Calculated properties

Formula, Space group, System, Functional, Remark, Result
amorphous ternary oxide containing indium and gallium in a mole ratio of 1 to 2, -, "O atom (bonded to 3 In; 3.43 Å from the defect) at an O vacancy (charge 0; the missing O was bonded to 2 Ga; nearest metals Ga at 1.6 Å, Ga at 1.7 Å, Ga at 2.6 Å, In at 3.3 Å and In at 3.5 Å)", r²SCAN, not checked against measurements; a learned potential made the glass; with the core hole its sign may differ, initial-state oxygen 1s core-electron binding energy minus its mean value in the film without defects -0.40 eV; defect-induced initial-state shift in the O 1s binding energy of the same atom 0.02 eV
α-Al2O3, R-3c, "Si on Al's site next to Y on Al's site, in its lowest form at each charge", r²SCAN, not checked against measurements, "relaxation volume of the defect with charge +1, electron chemical potential at the VBM 9.9 Å3; Ω_rel for q = +1 with EF at the conduction-band minimum 17.9 Å3; ∂E^f/∂ε_biax, (001) plane, tensile ε > 0, q = +1, EF = VBM -274 meV/%; slope of defect formation energy vs. tensile strain, uniaxial stress along [100], charge +1, Fermi level at the valence band edge -97 meV/%"
gas-phase formation of Ru(CH₃)Cl(CO)₃ and Al(CH₃)₂Cl from RuCl₂(CO)₃ and Al(CH₃)₃ via ligand exchange, -, -, CCSD(T)//ωB97X-D3(BJ), not checked against measurements, heat of reaction ΔH at 298 K -100.0 kJ mol⁻¹
amorphous ternary oxide containing indium and gallium in a mole ratio of 1 to 5, -, "O atom (neighbours Ga at 1.84 Å (which has 4 O), Ga at 1.98 Å (3 O), In at 2.22 Å (6 O); 3.14 Å from the defect) at an O vacancy (charge 0; the missing O was bonded to 1 In and 2 Ga; nearest metals In at 1.8 Å, Ga at 1.8 Å, Ga at 3.0 Å, Ga at 3.1 Å and Ga at 3.5 Å)", r2SCAN with a full core hole, such values missed their lab check; a learned potential made the glass, "ΔE_onset (O K-edge XAS, relative to the same atom without the defect) -0.71 eV; O K-edge XAS centroid shift vs. the same atom in the defect-free structure 0.03 eV"